DFT results

Calculations on Br elimination from adsorbed CH3Br to adsorbed CH3 on Si-terminated ZrSi2(021) (lattice axes c < a < b) with harmonic transition-state theory on rev-vdW-DF2 (remark: this method missed its lab check on barriers) yield a log10 of the forward rate constant in s⁻¹ at 200 °C of 6.2, a log10 of the forward rate constant in s⁻¹ at 300 °C of 7.4, a log10 of the forward rate constant in s⁻¹ at 400 °C of 8.2, a log10(k_rev/s⁻¹) at 300 °C, per site at unit coverages of -12.5 and a log10 of the reaction probability per incident gas molecule at 300 °C of -3.1. Calculations on a near-interface V_O–N defect in an a-Al2O3/ML MoS2 stack (1.5 Å into the amorphous Al2O3 from interface 1) with HSE06+D3(BJ) (remark: one site in one model; shallow levels aren't counted; includes a wider rearrangement of the stack; the defect moves or rebonds away from this site; its depth differs with its charge) yield a ground-state charge for an electron chemical potential at the VBM of monolayer MoS2 of 2 e and a stable charge state with the Fermi level at the conduction band minimum of monolayer MoS2 of -1 e.